Calculated properties

TASK run on ZrNF in Pmmn, orthorhombic finished: calculated E_g^dir − E_g (TASK) = 0.03 eV
TASK run on ZnAgGeTe₃ in P2₁/c, monoclinic finished: calculated E_g^dir − E_g (TASK) = 0.04 eV
TASK run on MgSi4C4 in R-3m finished: calculated E_g^dir − E_g (TASK) = 2.01 eV
TASK run on Ga₇AsN₈ in Cmc2₁, orthorhombic finished: calculated E_g^dir − E_g (TASK) = 0.16 eV
TASK run on ordered Cd₀.₄Zn₀.₆In₀.₂Ga₀.₈AsS in Pm, monoclinic finished: calculated E_g^dir − E_g (TASK) = 0.00 eV
TASK run on ordered Ga₀.₅Al₀.₅Ge₀.₅Si₀.₅As in P6₃mc, hexagonal finished: calculated E_g^dir − E_g (TASK) = 0.12 eV
TASK run on Hf₃Sb₂O₉ in C2, monoclinic finished: calculated E_g^dir − E_g (TASK) = 0.30 eV
TASK run on ordered Hf₀.₅Zr₂.₅N₄ in P2₁/m, monoclinic finished: calculated E_g^dir − E_g (TASK) = 0.09 eV
TASK run on CdSiSb2 in I-42d finished: calculated E_g^dir − E_g (TASK) = 0.00 eV
TASK run on SiBCP in R3m, rhombohedral finished: calculated E_g^dir − E_g (TASK) = 2.01 eV
TASK run on W2MoS6 in P63/mcm finished: calculated E_g^dir − E_g (TASK) = 0.00 eV
TASK run on Al₂GeO₅ in Cmcm, orthorhombic finished: calculated E_g^dir − E_g (TASK) = 0.00 eV
TASK run on ε-VO₅P in Cc, monoclinic finished: calculated E_g^dir − E_g (TASK) = 0.03 eV
TASK run on BaAgSeF in P4/nmm finished: calculated E_g^dir − E_g (TASK) = 0.00 eV
TASK run on CuPS in P6₁, hexagonal finished: calculated E_g^dir − E_g (TASK) = 0.19 eV
TASK run on ordered CdSn₀.₅Si₀.₅As₂ in I-4, tetragonal finished: calculated E_g^dir − E_g (TASK) = 0.00 eV
TASK run on lithium niobite (NbLiO₂) finished: calculated E_g^dir − E_g (TASK) = 0.00 eV
TASK run on GeSe in P3m1, trigonal finished: calculated E_g^dir − E_g (TASK) = 0.96 eV
TASK run on SnPtS₄ in P2/m, monoclinic finished: calculated E_g^dir − E_g (TASK) = 0.35 eV
TASK run on ordered Ge₀.₅Si₀.₅PH in Cm, monoclinic finished: calculated E_g^dir − E_g (TASK) = 0.00 eV
TASK run on ordered AgZnGe₀.₅Si₀.₅Te₃ in P1, triclinic finished: calculated E_g^dir − E_g (TASK) = 0.43 eV
TASK run on SnBaO₂ in P2₁/c, monoclinic finished: calculated E_g^dir − E_g (TASK) = 0.02 eV
TASK run on SiP in P6₃/mmc, hexagonal finished: calculated E_g^dir − E_g (TASK) = 1.35 eV
TASK run on Hf2ZrN4 in Fd-3m finished: calculated E_g^dir − E_g (TASK) = 0.24 eV
TASK run on ordered MgSe₀.₇₅S₀.₂₅ in P6₃/mmc, hexagonal finished: calculated E_g^dir − E_g (TASK) = 0.00 eV
TASK run on Zn₄InO₈N in P2₁, monoclinic finished: calculated E_g^dir − E_g (TASK) = 0.00 eV
TASK run on SnCaLi₂S₄ in I-42m, tetragonal finished: calculated E_g^dir − E_g (TASK) = 0.00 eV
TASK run on Sb₂SeS₂ in Pnma, orthorhombic finished: calculated E_g^dir − E_g (TASK) = 0.12 eV
TASK run on InAsSe₃ in Pnma, orthorhombic finished: calculated E_g^dir − E_g (TASK) = 0.13 eV
TASK run on w-BN finished: calculated E_g^dir − E_g (TASK) = 3.46 eV
TASK run on GaAs₅ in Pna2₁, orthorhombic finished: calculated E_g^dir − E_g (TASK) = 0.00 eV
TASK run on Hf₆Ga₁₂ScLa₆Ca₆SbO₄₈ in R-3, rhombohedral finished: calculated E_g^dir − E_g (TASK) = 0.07 eV